Relaxed structures from a DFT study of these cases:
- interstitial H in NiAl (Pm-3m)
- off-center H on Ni's site in NiAl (Pm-3m)
- the rearranged defect that began as H on Al's site in NiAl (Pm-3m)

They can include metastable forms and reference structures, such as a clean host or a free molecule. Learned potentials proposed many of the starting structures, and made any amorphous part.

A periodic cell (Al108HNi108), relaxed in r2SCAN:
217
Lattice="8.5921 8.5921 8.5921 -8.5921 8.5921 -8.5921 -8.5921 -8.5921 8.5921" pbc="T T T"
Ni -8.592 5.737 -5.73
Ni -5.737 8.592 -5.73
Al -10.022 4.295 -4.295
Al -7.162 4.295 -4.295
Al -4.295 4.295 -4.296
Al -7.145 7.145 -4.277
Al -4.295 7.162 -4.295
Al -4.295 10.022 -4.295
Ni -11.456 2.864 -2.864
Ni -8.592 2.861 -2.862
Ni -5.729 2.864 -2.864
Ni -2.869 2.869 -2.87
Ni -8.592 5.721 -2.857
Ni -5.723 5.723 -2.858
Ni -2.864 5.729 -2.864
Ni -5.721 8.592 -2.857
Ni -2.861 8.592 -2.862
Ni -2.864 11.456 -2.864
Al -10.024 1.431 -1.431
Al -7.16 1.431 -1.431
Al -10.025 4.293 -1.429
Al -7.159 4.293 -1.429
Al -4.297 4.297 -1.432
Al -7.158 7.158 -1.429
Al -4.293 7.159 -1.429
Al -1.431 7.16 -1.431
Al -4.293 10.025 -1.429
Al -1.431 10.024 -1.431
Ni -14.329 0 0.002
Ni -11.457 0 0
Ni -8.592 0 0.001
Ni -5.727 0 0
Ni -2.855 0 0.002
Ni -11.458 2.862 0.001
Ni -8.592 2.862 0.002
Ni -5.726 2.862 0.001
Ni -2.873 2.873 -0.006
Ni 0 2.855 0.002
Ni -8.592 5.726 -0.001
Ni -5.728 5.728 0.002
Ni -2.862 5.726 0.001
Ni 0 5.727 0
Ni -5.726 8.592 -0.001
Ni -2.862 8.592 0.002
Ni 0 8.592 0.001
Ni -2.862 11.458 0.001
Ni 0 11.457 0
Ni 0 14.329 0.002
Al -12.888 -1.43 1.432
Al -10.025 -1.431 1.432
Al -7.16 -1.431 1.432
Al -4.296 -1.43 1.432
H 0 0 1.432
Al -12.888 1.43 1.432
Al -10.025 1.431 1.432
Al -7.16 1.431 1.432
Al -4.296 1.43 1.432
Al -1.458 1.458 1.432
Al -10.024 4.295 1.432
Al -7.16 4.295 1.432
Al -4.298 4.298 1.432
Al -1.43 4.296 1.432
Al 1.43 4.296 1.432
Al -7.162 7.162 1.432
Al -4.295 7.16 1.432
Al -1.431 7.16 1.432
Al 1.431 7.16 1.432
Al -4.295 10.024 1.432
Al -1.431 10.025 1.432
Al 1.431 10.025 1.432
Al -1.43 12.888 1.432
Al 1.43 12.888 1.432
Ni -11.458 -2.862 2.863
Ni -8.592 -2.862 2.862
Ni -5.726 -2.862 2.863
Ni -11.457 0 2.864
Ni -8.592 0 2.863
Ni -5.727 0 2.864
Ni -2.855 0 2.862
Ni -11.458 2.862 2.863
Ni -8.592 2.862 2.862
Ni -5.726 2.862 2.863
Ni -2.873 2.873 2.87
Ni 0 2.855 2.862
Ni -8.592 5.726 2.865
Ni -5.728 5.728 2.862
Ni -2.862 5.726 2.863
Ni 0 5.727 2.864
Ni 2.862 5.726 2.863
Ni -5.726 8.592 2.865
Ni -2.862 8.592 2.862
Ni 0 8.592 2.863
Ni 2.862 8.592 2.862
Ni -2.862 11.458 2.863
Ni 0 11.457 2.864
Ni 2.862 11.458 2.863
Ni 0 0 3.003
Al -10.025 -4.293 4.293
Al -7.159 -4.293 4.293
Al -4.297 -4.297 4.296
Al -10.024 -1.431 4.295
Al -7.16 -1.431 4.295
Al -4.297 -1.43 4.298
Al -1.447 -1.447 4.315
Al -10.024 1.431 4.295
Al -7.16 1.431 4.295
Al -4.297 1.43 4.298
Al -1.447 1.447 4.315
Al 1.447 1.447 4.315
Al -10.025 4.293 4.293
Al -7.159 4.293 4.293
Al -4.297 4.297 4.296
Al -1.43 4.297 4.298
Al 1.43 4.297 4.298
Al 4.297 4.297 4.296
Al -7.158 7.158 4.293
Al -4.293 7.159 4.293
Al -1.431 7.16 4.295
Al 1.431 7.16 4.295
Al 4.293 7.159 4.293
Al -4.293 10.025 4.293
Al -1.431 10.024 4.295
Al 1.431 10.024 4.295
Al 4.293 10.025 4.293
Ni -8.592 -5.721 5.722
Ni -5.723 -5.723 5.722
Ni -8.592 -2.861 5.726
Ni -5.729 -2.864 5.728
Ni -2.869 -2.869 5.734
Ni -8.592 0 5.728
Ni -5.731 0 5.73
Ni -2.871 0 5.735
Ni 0 0 5.739
Ni -8.592 2.861 5.726
Ni -5.729 2.864 5.728
Ni -2.869 2.869 5.734
Ni 0 2.871 5.735
Ni 2.869 2.869 5.734
Ni -8.592 5.721 5.722
Ni -5.723 5.723 5.722
Ni -2.864 5.729 5.728
Ni 0 5.731 5.73
Ni 2.864 5.729 5.728
Ni 5.723 5.723 5.722
Ni -5.721 8.592 5.722
Ni -2.861 8.592 5.726
Ni 0 8.592 5.728
Ni 2.861 8.592 5.726
Ni 5.721 8.592 5.722
Al -7.145 7.145 7.141
Al -10.022 -4.295 7.159
Al -7.162 -4.295 7.159
Al -4.295 -4.295 7.16
Al -7.161 -1.432 7.161
Al -4.299 -1.433 7.163
Al -1.434 -1.434 7.163
Al -7.161 1.432 7.161
Al -4.299 1.433 7.163
Al -1.434 1.434 7.163
Al 1.434 1.434 7.163
Al -10.022 4.295 7.159
Al -7.162 4.295 7.159
Al -4.295 4.295 7.16
Al -1.433 4.299 7.163
Al 1.433 4.299 7.163
Al 4.295 4.295 7.16
Al -4.295 7.162 7.159
Al -1.432 7.161 7.161
Al 1.432 7.161 7.161
Al 4.295 7.162 7.159
Al -4.295 10.022 7.159
Al 4.295 10.022 7.159
Ni -5.719 -5.719 8.586
Ni -5.73 -2.866 8.593
Ni -2.864 -2.864 8.594
Ni -5.73 0 8.594
Ni -2.866 0 8.591
Ni 0 0 8.579
Ni -5.73 2.866 8.593
Ni -2.864 2.864 8.594
Ni 0 2.866 8.591
Ni 2.864 2.864 8.594
Ni -5.719 5.719 8.586
Ni -2.866 5.73 8.593
Ni 0 5.73 8.594
Ni 2.866 5.73 8.593
Ni 5.719 5.719 8.586
Al -7.134 -7.134 10.024
Al -4.295 -4.295 10.024
Al -4.297 -1.432 10.024
Al -1.43 -1.43 10.024
Al -4.297 1.432 10.024
Al -1.43 1.43 10.024
Al 1.43 1.43 10.024
Al -4.295 4.295 10.024
Al -1.432 4.297 10.024
Al 1.432 4.297 10.024
Al 4.295 4.295 10.024
Al -7.134 7.134 10.024
Al 7.134 7.134 10.024
Ni -5.719 -5.719 11.462
Ni -2.864 -2.864 11.454
Ni -2.866 0 11.457
Ni 0 0 11.469
Ni -2.864 2.864 11.454
Ni 0 2.866 11.457
Ni 2.864 2.864 11.454
Ni -5.719 5.719 11.462
Ni 5.719 5.719 11.462
Al -1.434 -1.434 12.885
Al -1.434 1.434 12.885
Al 1.434 1.434 12.885
Ni 0 0 14.31
Al -1.447 -1.447 15.734
Al -1.447 1.447 15.734
Al 1.447 1.447 15.734
Ni 0 0 17.045

A periodic cell (Al108HNi107), relaxed in r2SCAN:
216
Lattice="8.5921 8.5921 8.5921 -8.5921 8.5921 -8.5921 -8.5921 -8.5921 8.5921" pbc="T T T"
Al -7.191 7.204 -7.191
Al -7.145 9.999 -7.145
Ni -5.738 5.743 -5.738
Ni -8.592 5.755 -5.747
Ni -5.729 8.584 -5.729
Ni -5.719 11.456 -5.719
Al -10.02 4.305 -4.303
Al -7.164 4.305 -4.303
Al -4.302 4.301 -4.302
Al -7.156 7.158 -4.291
Al -4.295 7.159 -4.295
Al -7.15 10.03 -4.283
Al -4.292 10.023 -4.292
Ni -8.592 2.867 -2.868
Ni -8.592 5.729 -2.863
Ni -5.728 5.728 -2.86
Ni -2.865 5.726 -2.865
Ni -5.722 8.59 -2.862
Ni -2.86 8.589 -2.86
Ni -5.721 11.461 -2.859
Ni -2.861 11.458 -2.861
Al -10.022 1.432 -1.433
Al -7.162 1.432 -1.433
Al -12.889 4.293 -1.431
Al -10.023 4.296 -1.433
Al -7.161 4.296 -1.433
Al -4.296 4.293 -1.431
Al -1.439 4.286 -1.439
Al -7.161 7.163 -1.431
Al -4.293 7.157 -1.43
Al -1.428 7.152 -1.428
Al -4.292 10.025 -1.43
Al -1.43 10.026 -1.43
Al -1.435 12.894 -1.435
Ni -14.275 0.011 0
Ni -11.472 0.002 0
Ni -8.592 0.002 0
Ni -5.712 0.002 0
Ni -2.909 0.011 0
H 0 1.303 0
Ni -14.322 2.841 0
Ni -2.862 2.841 0
Ni 0 2.845 0
Ni -11.455 2.866 0
Ni -8.592 2.866 0
Ni -5.73 2.866 0
Ni -11.454 5.728 0
Ni -8.592 5.728 0
Ni -5.73 5.728 0
Ni -2.861 5.719 0
Ni 0 5.692 0
Ni -5.724 8.592 0
Ni -2.86 8.588 0
Ni 0 8.599 0
Ni -2.862 11.46 0
Ni 0 11.477 0
Ni 0 14.293 0
Al -12.884 -1.435 1.436
Al -10.023 -1.429 1.431
Al -7.161 -1.429 1.431
Al -4.301 -1.435 1.436
Al -1.401 -1.389 1.401
Al -12.875 1.438 1.442
Al -10.022 1.432 1.433
Al -7.162 1.432 1.433
Al -4.309 1.438 1.442
Al -1.447 1.407 1.447
Al -12.889 4.293 1.431
Al -10.023 4.296 1.433
Al -7.161 4.296 1.433
Al -4.296 4.293 1.431
Al -1.439 4.286 1.439
Al 1.439 4.286 1.439
Al -7.161 7.163 1.431
Al -4.293 7.157 1.43
Al -1.428 7.152 1.428
Al 1.428 7.152 1.428
Al -4.292 10.025 1.43
Al -1.43 10.026 1.43
Al 1.43 10.026 1.43
Al -1.435 12.894 1.435
Al 1.435 12.894 1.435
Ni -11.453 -2.864 2.864
Ni -5.732 -2.864 2.864
Ni -2.855 -2.849 2.855
Ni -11.454 -0.002 2.87
Ni -8.592 0 2.868
Ni -5.73 -0.002 2.87
Ni -2.863 -0.008 2.863
Ni 0 0.011 2.909
Ni 0 2.841 2.862
Ni -11.451 2.869 2.871
Ni -8.592 2.867 2.868
Ni -5.733 2.869 2.871
Ni -2.873 2.864 2.873
Ni -8.592 5.729 2.863
Ni -5.728 5.728 2.86
Ni -2.865 5.726 2.865
Ni 0 5.719 2.861
Ni 2.865 5.726 2.865
Ni -5.722 8.59 2.862
Ni -2.86 8.589 2.86
Ni 0 8.588 2.86
Ni 2.86 8.589 2.86
Ni -5.721 11.461 2.859
Ni -2.861 11.458 2.861
Ni 0 11.46 2.862
Ni 2.861 11.458 2.861
Al -4.29 -4.291 4.29
Al -10.022 -1.435 4.299
Al -7.162 -1.435 4.299
Al -4.297 -1.434 4.297
Al -1.436 -1.435 4.301
Al -10.022 1.433 4.3
Al -7.162 1.433 4.3
Al -4.3 1.431 4.3
Al -1.442 1.438 4.309
Al -10.02 4.305 4.303
Al -7.164 4.305 4.303
Al -4.302 4.301 4.302
Al -1.431 4.293 4.296
Al 1.431 4.293 4.296
Al 4.302 4.301 4.302
Al -7.156 7.158 4.291
Al -4.295 7.159 4.295
Al -1.43 7.157 4.293
Al 1.43 7.157 4.293
Al 4.295 7.159 4.295
Al -7.15 10.03 4.283
Al -4.292 10.023 4.292
Al -1.43 10.025 4.292
Al 1.43 10.025 4.292
Al 4.292 10.023 4.292
Ni -8.592 -2.873 5.731
Ni -5.727 -2.866 5.727
Ni -2.864 -2.864 5.732
Ni -8.592 -0.004 5.732
Ni -5.732 -0.003 5.732
Ni -2.87 -0.002 5.73
Ni 0 0.002 5.712
Ni -8.592 2.868 5.73
Ni -5.731 2.866 5.731
Ni -2.871 2.869 5.733
Ni 0 2.866 5.73
Ni -5.738 5.743 5.738
Ni -2.86 5.728 5.728
Ni 0 5.728 5.73
Ni 2.86 5.728 5.728
Ni 5.738 5.743 5.738
Ni -8.592 5.755 5.747
Ni -5.729 8.584 5.729
Ni -2.862 8.59 5.722
Ni 0 8.592 5.724
Ni 2.862 8.59 5.722
Ni 5.729 8.584 5.729
Ni -5.719 11.456 5.719
Ni -2.859 11.461 5.721
Ni 2.859 11.461 5.721
Ni 5.719 11.456 5.719
Al -7.145 9.999 7.145
Al -4.283 10.03 7.15
Al 4.283 10.03 7.15
Al 7.145 9.999 7.145
Al -7.153 -4.306 7.153
Al -7.165 -1.44 7.165
Al -4.299 -1.435 7.162
Al -1.431 -1.429 7.161
Al -7.162 1.434 7.162
Al -4.3 1.433 7.162
Al -1.433 1.432 7.162
Al 1.433 1.432 7.162
Al -7.157 4.302 7.157
Al -4.303 4.305 7.164
Al -1.433 4.296 7.161
Al 1.433 4.296 7.161
Al 4.303 4.305 7.164
Al -7.191 7.204 7.191
Al -4.291 7.158 7.156
Al -1.431 7.163 7.161
Al 1.431 7.163 7.161
Al 4.291 7.158 7.156
Al 7.191 7.204 7.191
Ni -5.731 -2.873 8.592
Ni -5.732 -0.004 8.592
Ni -2.868 0 8.592
Ni 0 0.002 8.592
Ni -5.73 2.868 8.592
Ni -2.868 2.867 8.592
Ni 0 2.866 8.592
Ni 2.868 2.867 8.592
Ni -2.863 5.729 8.592
Ni 0 5.728 8.592
Ni 2.863 5.729 8.592
Ni -5.747 5.755 8.592
Ni 5.747 5.755 8.592
Al -4.299 -1.435 10.022
Al -1.431 -1.429 10.023
Al -4.3 1.433 10.022
Al -1.433 1.432 10.022
Al 1.433 1.432 10.022
Al -4.303 4.305 10.02
Al -1.433 4.296 10.023
Al 1.433 4.296 10.023
Al 4.303 4.305 10.02
Ni -2.864 -2.864 11.453
Ni -2.87 -0.002 11.454
Ni 0 0.002 11.472
Ni -2.871 2.869 11.451
Ni 0 2.866 11.455
Ni 0 5.728 11.454
Al -1.436 -1.435 12.884
Al -1.442 1.438 12.875
Al -1.431 4.293 12.889
Al 1.431 4.293 12.889
Ni 0 0.011 14.275
Ni 0 2.841 14.322

A periodic cell (Al107HNi108), relaxed in r2SCAN:
216
Lattice="8.5921 8.5921 8.5921 -8.5921 8.5921 -8.5921 -8.5921 -8.5921 8.5921" pbc="T T T"
Al -7.224 7.309 -7.096
Ni -5.759 5.757 -5.736
Ni -5.715 11.458 -5.714
Al -10.023 4.299 -4.297
Al -7.156 4.297 -4.291
Al -4.305 4.303 -4.301
Al -4.29 7.149 -4.282
Al -7.185 7.182 -4.312
Al -4.29 10.029 -4.283
Ni -14.324 2.856 -2.851
Ni -8.593 2.865 -2.863
Ni -5.726 2.862 -2.862
Ni -8.595 5.744 -2.879
Ni -5.733 5.728 -2.861
Ni -2.862 5.723 -2.858
Ni -5.757 8.603 -2.884
Ni -2.858 8.591 -2.855
Ni -2.857 11.459 -2.857
Al -10.025 1.433 -1.432
Al -7.16 1.433 -1.431
Al -4.29 1.43 -1.427
Al -1.445 1.437 -1.438
Al -10.024 4.298 -1.434
Al -7.163 4.297 -1.433
Al -4.292 4.29 -1.426
Al -1.433 4.29 -1.425
Al -7.156 7.156 -1.43
Al -4.303 7.165 -1.437
Al -1.43 7.156 -1.427
Al -4.301 10.022 -1.438
Al -1.428 10.026 -1.427
Al -1.427 12.896 -1.423
Ni -11.47 0.008 0.004
Ni -8.596 0.003 0
Ni -5.722 0.003 0.001
Ni -2.844 0.011 0.029
Ni -2.848 2.842 0.022
Ni -11.469 2.856 0.004
Ni -8.595 2.862 0.001
Ni -5.726 2.862 0.001
Ni -0.014 2.866 -0.013
Ni -8.592 5.726 0
Ni -5.726 5.725 0.003
Ni -2.87 5.732 -0.001
Ni 0.003 5.72 0.007
Ni -5.729 8.595 -0.007
Ni -2.864 8.594 -0.001
Ni 0.003 8.585 0.002
Ni -2.866 11.454 -0.002
Ni 0.003 11.464 0.003
Ni 0.008 14.349 0.031
H -14.746 1.424 0.426
Al -10.024 -1.433 1.432
Al -7.16 -1.43 1.433
Al -10.028 1.431 1.433
Al -7.161 1.431 1.434
Al -4.29 1.435 1.43
Al 1.424 4.233 1.44
Al -10.026 4.295 1.43
Al -7.16 4.294 1.431
Al -4.289 4.289 1.435
Al -1.441 4.297 1.428
Al 1.43 7.149 1.434
Al -7.161 7.162 1.432
Al -4.299 7.163 1.431
Al -1.433 7.158 1.433
Al -4.297 10.025 1.432
Al -1.43 10.025 1.432
Al 1.431 10.024 1.433
Al -1.437 12.889 1.428
Al -1.416 -1.41 1.457
Al -12.901 1.432 1.455
Al -1.291 1.379 1.483
Ni 1.308 1.355 1.556
Ni -2.849 -2.848 2.867
Ni -14.236 -0.03 2.902
Ni -11.462 -0.004 2.872
Ni -8.598 0.001 2.863
Ni -5.71 0.003 2.863
Ni -2.893 0.008 2.858
Ni -2.839 2.833 2.854
Ni -11.453 2.866 2.869
Ni -8.598 2.864 2.862
Ni -5.722 2.862 2.862
Ni -0.038 2.938 2.903
Ni -8.591 5.726 2.862
Ni -5.726 5.726 2.862
Ni -2.871 5.731 2.864
Ni 0.002 5.711 2.862
Ni 2.857 5.72 2.861
Ni -5.728 8.595 2.868
Ni -2.866 8.593 2.864
Ni 0.003 8.586 2.861
Ni 2.862 8.585 2.861
Ni -2.865 11.457 2.865
Ni 0.003 11.476 2.861
Ni 2.861 11.464 2.861
Ni 0.006 14.297 2.858
Al 1.381 1.379 4.156
Al -10.025 -4.298 4.297
Al -7.158 -4.297 4.298
Al -4.294 -4.294 4.296
Al -10.023 -1.432 4.297
Al -7.16 -1.429 4.293
Al -4.296 -1.433 4.297
Al -1.394 -1.392 4.258
Al -10.021 1.431 4.301
Al -7.16 1.431 4.296
Al -4.298 1.436 4.303
Al -1.414 1.405 4.278
Al -10.025 4.294 4.297
Al -7.159 4.293 4.293
Al -4.29 4.288 4.291
Al -1.443 4.301 4.307
Al 1.436 4.297 4.305
Al 4.289 4.29 4.297
Al -7.16 7.16 4.296
Al -4.3 7.162 4.298
Al -1.428 7.157 4.292
Al 1.431 7.158 4.297
Al 4.291 7.156 4.294
Al -4.296 10.025 4.297
Al -1.426 10.025 4.29
Al 1.432 10.025 4.294
Al 4.291 10.026 4.292
Ni -8.597 -5.726 5.725
Ni -8.596 -2.861 5.724
Ni -5.731 -2.862 5.725
Ni -2.85 -2.85 5.714
Ni -8.59 -0.001 5.733
Ni -5.729 -0.002 5.731
Ni -2.851 -0.003 5.715
Ni 0.01 2.833 5.703
Ni 2.842 2.842 5.712
Ni -8.589 2.867 5.732
Ni -5.731 2.868 5.733
Ni -2.866 2.859 5.73
Ni -8.595 5.72 5.722
Ni -5.727 5.722 5.72
Ni -2.864 5.727 5.729
Ni 0 5.731 5.735
Ni 2.865 5.732 5.734
Ni 5.722 5.723 5.726
Ni -5.732 8.6 5.742
Ni -2.852 8.587 5.716
Ni 0 8.593 5.73
Ni 2.865 8.594 5.728
Ni 5.719 8.591 5.722
Ni -2.854 11.459 5.718
Ni 5.721 11.459 5.721
Ni 0.006 0.008 5.757
Al -4.284 -4.285 7.148
Al -7.164 7.147 7.148
Al -4.277 10.021 7.141
Al -7.183 -7.16 7.173
Al -7.17 -4.292 7.154
Al -7.16 -1.436 7.161
Al -4.294 -1.433 7.158
Al -1.433 -1.433 7.16
Al -7.159 1.433 7.164
Al -4.296 1.429 7.16
Al -1.439 1.436 7.162
Al 1.434 1.435 7.155
Al -7.162 4.305 7.167
Al -4.302 4.302 7.166
Al -1.427 4.288 7.154
Al 1.429 4.289 7.154
Al 4.29 4.29 7.156
Al 7.146 7.149 7.154
Al -4.291 7.152 7.155
Al -1.434 7.162 7.164
Al 1.433 7.163 7.163
Al 4.301 7.165 7.167
Ni -5.708 -5.664 8.572
Ni -5.734 -2.871 8.598
Ni -2.861 -2.862 8.595
Ni -5.73 -0.009 8.594
Ni -2.867 -0.002 8.593
Ni 0.001 0.003 8.574
Ni -5.73 2.87 8.594
Ni -2.869 2.868 8.595
Ni 0.002 2.862 8.586
Ni 2.863 2.862 8.59
Ni -2.856 5.722 8.591
Ni 0.002 5.726 8.59
Ni 2.861 5.725 8.59
Ni 5.726 5.728 8.597
Ni -5.75 5.751 8.614
Ni -5.716 8.524 8.58
Al -4.29 -4.292 10.034
Al -4.297 -1.436 10.024
Al -1.429 -1.429 10.024
Al -4.299 1.433 10.023
Al -1.432 1.431 10.024
Al 1.43 1.431 10.025
Al -7.157 4.307 10.022
Al -4.303 4.305 10.026
Al -1.429 4.293 10.023
Al 1.433 4.294 10.024
Al 4.297 4.297 10.027
Al -4.284 7.147 10.028
Al 4.294 7.156 10.02
Ni -2.86 -2.861 11.46
Ni -2.869 -0.001 11.454
Ni 0.001 0.001 11.462
Ni -2.868 2.867 11.453
Ni 0.002 2.864 11.462
Ni 2.863 2.862 11.459
Ni -2.858 5.72 11.459
Ni 0.002 5.726 11.455
Ni 2.864 5.726 11.456
Al -1.433 -1.432 12.887
Al -1.437 1.431 12.885
Al 1.431 1.431 12.892
Ni -0.008 -0.004 14.327
Ni -0.038 -0.03 17.1

A periodic cell (Al107HNi108), relaxed in r2SCAN:
216
Lattice="8.5921 8.5921 8.5921 -8.5921 8.5921 -8.5921 -8.5921 -8.5921 8.5921" pbc="T T T"
Al -7.229 7.309 -7.106
Ni -11.438 5.726 -5.725
Ni -5.77 5.761 -5.74
Al -12.89 4.292 -4.293
Al -7.159 4.294 -4.293
Al -4.309 4.307 -4.304
Al -10 7.145 -4.281
Al -7.199 7.179 -4.314
Al -4.301 7.156 -4.292
Al -4.299 10.027 -4.292
Ni -11.463 2.86 -2.856
Ni -8.591 2.862 -2.857
Ni -5.726 2.861 -2.863
Ni -11.461 5.716 -2.852
Ni -8.589 5.725 -2.861
Ni -5.739 5.731 -2.867
Ni -2.867 5.73 -2.866
Ni -5.77 8.604 -2.897
Ni -2.864 8.592 -2.863
Al -12.898 1.428 -1.425
Al -10.028 1.431 -1.427
Al -7.156 1.431 -1.429
Al -4.288 1.432 -1.429
Al -10.028 4.288 -1.424
Al -7.158 4.293 -1.429
Al -4.294 4.295 -1.431
Al -10.029 7.152 -1.421
Al -7.159 7.157 -1.43
Al -4.309 7.168 -1.443
Al -4.309 10.02 -1.445
Ni -14.332 -0.003 0.006
Ni -11.465 0.006 0.008
Ni -8.592 0.003 0.004
Ni -5.715 0.003 0.005
Ni -2.83 0.012 0.013
Ni -11.468 2.852 0.012
Ni -8.59 2.858 0.006
Ni -5.722 2.862 0.002
Ni -2.843 2.855 0.009
Ni -8.591 5.721 0.002
Ni -5.726 5.727 0.003
Ni -2.871 5.736 -0.008
Ni -5.732 8.595 -0.003
Ni -2.869 8.595 -0.007
Ni -2.871 11.451 -0.009
Ni -2.873 14.304 -0.014
Al -10.025 -1.431 1.433
Al -7.152 -1.427 1.435
Al -12.949 1.429 1.435
Al -10.031 1.43 1.434
Al -7.152 1.427 1.437
Al -4.275 1.437 1.427
Al -1.286 1.426 1.438
Al 1.425 4.245 1.436
Al -10.028 4.291 1.433
Al -7.156 4.293 1.433
Al -4.288 4.293 1.432
Al -1.439 4.312 1.422
Al -7.163 7.161 1.432
Al -4.298 7.164 1.429
Al -1.434 7.163 1.43
Al 1.428 7.156 1.434
Al -4.298 10.024 1.43
Al -1.433 10.023 1.43
Al 1.428 10.024 1.434
Al -4.296 12.886 1.433
Al -1.439 12.877 1.422
Al 1.431 12.893 1.43
Al -1.422 15.728 1.413
Ni 1.351 1.375 1.489
Ni -11.456 -2.865 2.864
Ni -8.586 -2.861 2.863
Ni -5.72 -2.862 2.864
Ni -14.264 -0.021 2.885
Ni -11.473 0.003 2.861
Ni -8.603 0.001 2.863
Ni -5.692 0.002 2.862
Ni -2.837 0.006 2.858
H -1.297 -0.009 2.873
Ni -11.465 2.856 2.858
Ni -8.592 2.86 2.861
Ni -5.715 2.859 2.861
Ni -2.83 2.851 2.852
Ni -0.036 2.943 2.892
Ni 2.852 2.858 2.867
Ni -8.592 5.723 2.861
Ni -5.725 5.729 2.861
Ni -2.87 5.735 2.865
Ni 0 5.717 2.862
Ni 2.857 5.725 2.858
Ni -5.73 8.594 2.867
Ni -2.868 8.595 2.864
Ni -0.002 8.589 2.864
Ni 2.863 8.589 2.862
Ni -2.868 11.455 2.864
Ni -0.001 11.473 2.863
Ni 2.861 11.459 2.861
Ni -0.007 14.288 2.857
Al 1.363 1.378 4.147
Al -10.023 -4.294 4.296
Al -7.157 -4.294 4.295
Al -10.027 -1.429 4.293
Al -7.152 -1.426 4.29
Al -4.285 -1.438 4.302
Al -10.025 1.431 4.295
Al -7.152 1.429 4.292
Al -4.285 1.44 4.303
Al -1.422 1.451 4.32
Al -10.028 4.29 4.291
Al -7.156 4.292 4.291
Al -4.29 4.293 4.291
Al -1.442 4.312 4.31
Al 1.434 4.304 4.302
Al 4.283 4.285 4.289
Al -7.163 7.159 4.294
Al -4.3 7.164 4.299
Al -1.433 7.162 4.297
Al 1.429 7.162 4.297
Al 4.292 7.157 4.292
Al -4.298 10.024 4.299
Al -1.432 10.024 4.297
Al 1.429 10.024 4.295
Al 4.294 10.027 4.292
Al -1.437 12.877 4.304
Ni -11.463 -5.72 5.72
Ni -8.585 -5.727 5.729
Ni -8.59 -2.856 5.72
Ni -5.726 -2.866 5.73
Ni -8.586 0.001 5.725
Ni -5.72 0 5.726
Ni -2.846 -0.003 5.73
Ni 0.017 2.85 5.714
Ni 2.833 2.839 5.701
Ni -11.456 2.862 5.726
Ni -8.587 2.863 5.725
Ni -5.727 2.868 5.731
Ni -2.873 2.878 5.745
Ni -8.592 5.718 5.72
Ni -5.727 5.727 5.722
Ni -2.873 5.735 5.738
Ni 0 5.736 5.738
Ni 2.865 5.734 5.729
Ni 5.719 5.718 5.722
Ni -5.736 8.598 5.731
Ni -2.866 8.592 5.73
Ni 0 8.595 5.733
Ni 2.867 8.595 5.727
Ni 5.722 8.592 5.721
Ni -0.007 0.007 5.76
Al 4.283 4.283 7.147
Al -10.034 7.146 7.144
Al -7.167 -7.164 7.212
Al -10.022 -4.294 7.158
Al -7.159 -4.292 7.156
Al -4.311 -4.31 7.174
Al -10.023 -1.432 7.158
Al -7.157 -1.431 7.158
Al -4.298 -1.435 7.164
Al -10.023 1.432 7.157
Al -7.157 1.431 7.158
Al -4.296 1.431 7.162
Al -1.439 1.442 7.171
Al 1.431 1.434 7.155
Al -10.02 4.296 7.16
Al -7.159 4.3 7.162
Al -4.309 4.309 7.173
Al -1.428 4.296 7.161
Al 1.433 4.294 7.156
Al -7.158 7.154 7.152
Al -4.309 7.167 7.171
Al -1.436 7.165 7.166
Al 1.436 7.165 7.164
Al 4.302 7.165 7.164
Ni -8.587 -5.707 8.571
Ni -5.751 -5.743 8.607
Ni -8.585 -2.865 8.591
Ni -5.738 -2.87 8.602
Ni -2.871 -2.872 8.597
Ni -8.591 -0.004 8.59
Ni -5.731 0 8.596
Ni -2.868 0 8.594
Ni -0.001 0.001 8.575
Ni -8.589 2.866 8.589
Ni -5.732 2.865 8.596
Ni -2.871 2.873 8.597
Ni 0.003 2.868 8.59
Ni 2.86 2.86 8.591
Ni -8.575 5.742 8.606
Ni -2.864 5.73 8.594
Ni 0.005 5.731 8.593
Ni 2.865 5.725 8.589
Ni -5.759 5.756 8.618
Al -4.305 -4.303 10.028
Al -4.298 -1.435 10.024
Al -1.432 -1.433 10.025
Al -4.298 1.434 10.025
Al -1.433 1.434 10.025
Al 1.428 1.431 10.024
Al -4.309 4.309 10.028
Al -1.431 4.299 10.025
Al 1.435 4.298 10.025
Al -4.299 7.156 10.021
Al 4.307 7.153 10.017
Ni -2.866 -2.866 11.457
Ni -2.868 0 11.454
Ni -0.002 0 11.46
Ni -2.869 2.871 11.453
Ni 0.002 2.867 11.46
Ni 2.862 2.86 11.457
Al -1.433 -1.433 12.886
Al -1.434 1.434 12.885
Al 1.428 1.43 12.893
Ni 0 0.002 14.331
Ni 2.854 2.854 14.326
Al -1.439 1.442 15.737
Ni -0.036 -0.028 17.106
